Simulation summary

- FeMn$_4$C$_2$ (space group C2, no. 5): r²SCAN bulk modulus B 130 GPa
- V4SrBaN8 (space group No. 162): r²SCAN bulk modulus B 95 GPa
- β-Al$_9$Mn$_3$Si: r²SCAN bulk modulus B 117 GPa
- InPd$_4$MgSc$_2$ (space group P4/mmm, no. 123): r²SCAN bulk modulus B 122 GPa
- CsSb2Se4 (space group P-1): r²SCAN+rVV10 bulk modulus B 22 GPa
- GaSeS (space group P1, no. 1): r²SCAN+rVV10 bulk modulus B 29 GPa
- ZnPd$_2$Mn (space group I4/mmm, no. 139): r²SCAN bulk modulus B 151 GPa
- Sr2Mg5Zn5 (space group Pmmm): r²SCAN bulk modulus B 42 GPa
- KPrTe4 (space group P4/nbm): r²SCAN+rVV10 bulk modulus B 29 GPa
- ordered Mg$_{0.5}$Hg$_{0.5}$S (space group P$\bar{4}$m2, no. 115): r²SCAN bulk modulus B 59 GPa
- Sc6As3P2S (space group C2/m): r²SCAN bulk modulus B 98 GPa
- Ti6WZn5 (space group Cmmm): r²SCAN bulk modulus B 130 GPa
- SnAlBa (space group P6$_3$/mmc, no. 194): r²SCAN bulk modulus B 40 GPa
- RbMnBi (space group P4/nmm): r²SCAN+rVV10 bulk modulus B 23 GPa
- L12 Cu$_3$Pt: r²SCAN bulk modulus B 190 GPa
- Ir$_3$Mn (space group Pm$\bar{3}$m, no. 221): r²SCAN bulk modulus B 287 GPa